Calculated properties

When KCuAu4 (Cmmm) is calculated with r2SCAN meta-GGA, the net spin moment is 0.00 μ_B/atom.

When cubic MoO₃ (#197) is calculated with SCAN, the net spin moment is 0.00 μ_B/atom.

We ran r2SCAN meta-GGA on SrNbF6 (R-3m) (remark: the magnetic order is undecided) and found that its net spin moment is 0.12 μ_B/atom.

We ran HSE06 hybrid DFT on monoclinic Ti₂ScLiN₄ (#12) and found that its net spin moment is 0.00 μ_B/atom.

When Rb2BiSb (P212121) is calculated with r2SCAN+rVV10, the net spin moment is 0.00 μ_B/atom.

We ran r2SCAN+rVV10 on monoclinic Sb₂SeS₂ (#12) and found that its net spin moment is 0.00 μ_B/atom.

We ran r2SCAN meta-GGA on tetragonal Pd₃Ru₄V₈ (#139) (remark: the magnetic order is undecided) and found that its net spin moment is 0.00 μ_B/atom.

We ran HSE06 hybrid DFT on Ta₂Hg₂O₇ pyrochlore and found that its net spin moment is 0.00 μ_B/atom.

When monoclinic Ti₅Ni₃GeO₁₅ (#4) is calculated with r2SCAN+U, the net spin moment is 0.00 μ_B/atom.

When hexagonal Al₃CuTi₅ (#193) is calculated with r2SCAN meta-GGA, the net spin moment is 0.00 μ_B/atom.

When monoclinic Y₂Ba₂Si₂O₉ (#14) is calculated with r2SCAN meta-GGA, the net spin moment is 0.00 μ_B/atom.

We ran r2SCAN meta-GGA on Ag7PdF4 (P-3m1) and found that its net spin moment is 0.00 μ_B/atom.

When orthorhombic RuCoLa₂ (#38) is calculated with r2SCAN meta-GGA, the net spin moment is 0.00 μ_B/atom.

When monoclinic ReGa₁₆In₇N₂₄ (#6) is calculated with HSE06 hybrid DFT (remark: the magnetic order is undecided), the net spin moment is 0.01 μ_B/atom.

We ran r2SCANh on tetragonal Sn₈Zn₁₆TiSi₇P₃₂ (#81) and found that its net spin moment is 0.00 μ_B/atom.

When trigonal K₃Ba₇₀B₂₄O₇₂P₂₃ (#147) is calculated with r2SCAN meta-GGA, the net spin moment is 0.00 μ_B/atom.

We ran r2SCAN meta-GGA on Mo3CrC4 (P-6m2) and found that its net spin moment is 0.00 μ_B/atom.

When CsHf3Sb2 (P-3m1) is calculated with r2SCAN+rVV10, the net spin moment is 0.00 μ_B/atom.

We ran r2SCAN meta-GGA on tetragonal Pd₃Y₂Ba (#123) and found that its net spin moment is 0.00 μ_B/atom.

When trigonal MgGeO₃ (#163) is calculated with r2SCAN meta-GGA, the net spin moment is 0.00 μ_B/atom.

We ran r2SCAN meta-GGA on cubic Cu₂₂MnCa₆ (#225) (remark: the magnetic order is undecided) and found that its net spin moment is 0.14 μ_B/atom.

When tetragonal AlRe₂Ge (#99) is calculated with r2SCAN meta-GGA, the net spin moment is 0.00 μ_B/atom.

We ran r2SCAN meta-GGA on c-BN and found that its net spin moment is 0.00 μ_B/atom.

We ran r2SCAN+U on triclinic Y₆GeV₅O₂₄ (#2) (remark: the magnetic order is undecided) and found that its net spin moment is 0.03 μ_B/atom.